Calculated properties

[HISS] O vacancy near the interface of monoclinic HfO2(001) on amorphous SiO2, distance to interface 2 = 0.5 Å, in m-HfO2 (remark: one site in one model; shallow levels aren't counted; includes a wider rearrangement of the stack): lowest-energy charge state with the Fermi level at the valence-band maximum of monoclinic HfO2 = 2 e, stable charge with the Fermi level at the CBM of monoclinic HfO2 = -2 e